Simulation summary

trigonal NbRe3S4Se4 (P3m1, no. 156); DFT-LDA (remark: doubtful: it includes the strain energy of another functional's geometry); formation energy from the elements: -0.49 eV per atom
trigonal Zn2SSe (P3m1, no. 156), (0001) in-plane biaxial strain of +1%; HSE06@PBE; theoretical bandgap energy: 2.38 eV
trigonal In5AlP4As2 (P3m1, no. 156), (0001) in-plane biaxial strain of -2%; r²SCAN; (0001) out-of-plane strain: 1.031 %
tetragonal PbGe4S5 (I4/mmm, no. 139); PET-MAD-S 1.6 (machine-learned potential); formation energy from the elements: -0.25 eV per atom